{"compound": "orthorhombic ordered Hf0.5Ti0.5O2", "space_group": "P21212", "system": "(010) slab, 5.1-Å-thick slab", "method": "rev-vdW-DF2", "ionization potential (IP) [eV]": 7.0}
{"compound": "ScGaN2", "space_group": "R-3m", "system": "(10-10) surface, 5.4 Å film", "method": "HSE03", "remark": "doubtful: the cells may differ in a second way, such as a distortion that only some of them made, so their differences needn't come from the stated change", "ionization potential (IP) [eV]": 3.9}
{"compound": "rutile GeO2", "space_group": "P42/mnm", "system": "(100) surface, 9.0 Å film", "method": "PBE", "ionization potential (IP) [eV]": 8.4}
{"compound": "Pb8SeS7", "system": "sheet", "method": "revTPSS", "ionization potential (IP) [eV]": 4.4}
{"compound": "monoclinic AlGaInN3", "space_group": "P21", "system": "(100) slab, 9.8-Å-thick slab", "method": "PBE0@PBE", "ionization potential (IP) [eV]": 6.6}
{"compound": "monoclinic MnPS3", "space_group": "C2/m", "system": "freestanding sheet, 2L", "method": "r2SCAN+rVV10", "remark": "not the ground state", "ionization potential (IP) [eV]": 5.7}
{"compound": "trigonal Al2InN4Sc", "space_group": "P3m1", "system": "(11-20) slab, 6.6-Å-thick slab", "method": "B3LYP", "ionization potential (IP) [eV]": 5.6}
{"compound": "rhombohedral ordered In0.5Ga0.5Se", "space_group": "R3m", "system": "freestanding sheet, 1L", "method": "LDA", "remark": "doubtful", "ionization potential (IP) [eV]": 6.3}
{"compound": "tetragonal BeO2Zn", "space_group": "I-42d", "system": "(110) slab, 4.5-Å-thick slab", "method": "LDA", "ionization potential (IP) [eV]": 6.6}
{"compound": "rock-salt SrTe", "space_group": "Fm-3m", "system": "(001) slab, 13.4-Å-thick slab", "method": "PBE", "ionization potential (IP) [eV]": 4.5}
{"compound": "InGaN2", "space_group": "Pmn21", "system": "(100) surface, 10.2 Å film", "method": "PBE+D3(BJ)", "ionization potential (IP) [eV]": 5.5}
{"compound": "InCu3O2", "space_group": "R-3m", "system": "(0001) surface, 13.0 Å film", "method": "PBEsol", "ionization potential (IP) [eV]": 4.3}
{"compound": "trigonal MoSeTe", "space_group": "P-3m1", "system": "freestanding sheet, 1L", "method": "LDA", "remark": "doubtful", "ionization potential (IP) [eV]": 5.1}
{"compound": "hexagonal BP", "space_group": "P63/mmc", "system": "freestanding sheet, 1L", "method": "LDA", "ionization potential (IP) [eV]": 5.3}
{"compound": "trigonal GeMgN2", "space_group": "P3m1", "system": "(11-20) slab, 4.8-Å-thick slab", "method": "HSE06@PBE", "ionization potential (IP) [eV]": 6.1}
{"compound": "C", "space_group": "R-3", "system": "(10-11) surface, 13.4 Å film, hydrogen-capped", "method": "HSE06@PBE", "ionization potential (IP) [eV]": 4.5}